DFT (r2SCAN) predicts that Pd3Cu2Au3 (Immm) has a reflectance (450 nm) of 54 %, a reflectance (550 nm) of 58 %, a reflectance (633 nm) of 62 % and a reflectance (650 nm) of 62 %.